When Cu2MgSnTe4 (space group I-42m) is calculated with hybrid DFT (HSE06), the theoretical bandgap energy is 0.9 eV.
When Mg8Sc15AlO32 (space group R-3m) (compare: mixture) is calculated with RPBE against the same mixture relaxed again, the energy above the competing-phase mixture (RPBE) is 23 meV/atom.
When NaYZn17 (space group R3m) is calculated with DFT (r2SCAN), the shear modulus μ is 46 GPa and the elastic modulus (E) is 118 GPa.
When SiS (silicon monosulfide) (space group Cmc21) is calculated with r²SCAN+D4, the shear modulus μ is 21 GPa and the elastic modulus (E) is 52 GPa.
We ran DFT (r2SCAN) on Sm2Rh3Zn (space group R-3m) (remark: 4f moments left out) and found that its total magnetic moment per atom is 0.0 μB/atom.
We ran DFT (r2SCAN) on Ti6Al7 (space group P4/m) and found that its compression modulus is 117 GPa.
We ran DFT (r2SCAN) on the (102) surface of Cu2BeSiSe4 (space group I-42m) and found that its valence band maximum below the vacuum level is 5.2 eV.
When Th3As4 (space group I-43d) is calculated with r²SCAN+rVV10, the elongation of the crystal's equilibrium form is 1, the flatness of the Wulff construction is 1, the area-weighted mean surface energy from the Wulff construction is 1.38 J m⁻², the formation energy of a 5 nm nanoparticle is -1.303 eV/atom and the particle sphericity from the Wulff construction is 0.985.
We ran DFT (r2SCAN) on SrCu9Si4 (space group I4/mcm) and found that its compression modulus is 136 GPa.
When SrPtSi3 (space group I4mm) is calculated with DFT (r2SCAN), the shear modulus μ is 58 GPa and the elastic modulus (E) is 148 GPa.
When HfMnFe4 (space group F-43m) is calculated with DFT (r2SCAN), the shear modulus μ is 78 GPa and the elastic modulus (E) is 197 GPa.
When Nb5W2 (space group R-3m) is calculated with DFT (r2SCAN), the atomic volume is 17 A^3/atom.
We ran DFT (r2SCAN) on a (100)-oriented surface of skutterudite iridium triarsenide and found that its work function Φ is 5.1 eV.
We ran DFT (r2SCAN) on SrFeSbO5 (space group P-1) and found that its theoretical bandgap energy is 2.2 eV.
We ran DFT (r2SCAN) on a (100)-oriented surface of LiMgBN2 (space group I-4m2) and found that its E_surf is 0.8 J m⁻².
When Pb3TeO6 (space group C2/m) is calculated with DFT (r2SCAN), the vertical energy spacing from the valence band edge to the next band below is 0.96 eV.
When La4Mg3Sn (space group R-3m) is calculated with r²SCAN+rVV10, the elongation of the crystal's equilibrium form is 1.04, the flatness of the Wulff construction is 1, the percentage area of the main crystallographic form in the equilibrium habit is 38 %, the area-weighted mean surface energy from the Wulff construction is 0.954 J m⁻², the formation energy of a 5 nm nanoparticle is -0.091 eV/atom and the particle sphericity from the Wulff construction is 0.95.
When a (001)-oriented surface of BaSm2Mo4O16 (space group C2/c) is calculated with DFT (r2SCAN) (remark: 4f levels left out), the electron affinity χ from a semilocal functional is 2.50 eV and the ionization potential (semilocal DFT) is 6.43 eV.
When a (041)-oriented surface of Hf3SiO (space group Cmcm) is calculated with r²SCAN+rVV10, the work function Φ is 3.8 eV.
When YZrNi2 (space group P21/m) is calculated with DFT (r2SCAN), the mean energy for a set of vacant lattice sites is 1.83 eV.
When layered lithium trititanate is calculated with DD-r²SCANH, the theoretical bandgap energy is 5.6 eV.
When Sc6Ni2Pd (space group P-3m1) is calculated with DFT (r2SCAN), the shear modulus μ is 30 GPa and the elastic modulus (E) is 80 GPa.
When Fe3GaGe2 (space group P6/mmm) is calculated with DFT (r2SCAN), the largest atom-resolved magnetic moment is 2.24 μB, the volume magnetization μ0M is 0.00 T, the magnitude of the spin polarization at the Fermi level is 0.00 % and the energy change from FM to the most stable non-FM ordering is -39 meV per magnetic atom.
When Ni16ScTi7O32 (space group P-43m) is calculated with hybrid DFT (HSE06) (remark: the magnetic order is undecided), the largest atom-resolved magnetic moment is 1.71 μB, the volume magnetization μ0M is 0.02 T and the energy change from FM to the most stable non-FM ordering is -2 meV per magnetic atom.
When Tb5NiS4 (space group C2/m) is calculated with DFT (r2SCAN) (remark: 4f moments left out), the total magnetic moment per atom is 0.0 μB/atom.
We ran r²SCAN+rVV10 on Ti7MoN8 (space group Fm-3m) and found that its ΔHf is -1.8 eV/atom.
When La5Ge4 (space group Pnma) is calculated with r²SCAN+rVV10, the ΔHf is -1.0 eV/atom.
We ran DFT (r2SCAN) on a (100)-oriented surface of LiNi2Ga (space group I4/mmm) (treated as non-magnetic) and found that its E_surf is 1.6 J m⁻².
When the (001) surface of CaRh2B2 (space group Fddd) is calculated with RPBE, the ΔE_O (RPBE) is -0.94 eV.
When Fe7Tc(AsO4)8 (space group Pm) is calculated with r²SCAN+U (remark: the magnetic order is undecided), the largest atom-resolved magnetic moment is 3.97 μB, the volume magnetization μ0M is 0.02 T and the energy change from FM to the most stable non-FM ordering is -48 meV per magnetic atom.
We ran band alignment in G0W0 (on r²SCAN's bands) on a (111)-oriented surface of cubic potassium hexafluorosilicate and found that its E_vac − E_VBM at the G0W0 level is 11.57 eV and its G0W0 electron affinity of the most stable surface is -1.58 eV.
When Cs2AgNbSe4 (space group Fddd) is calculated with r²SCAN+rVV10, the ΔHf is -1.1 eV/atom.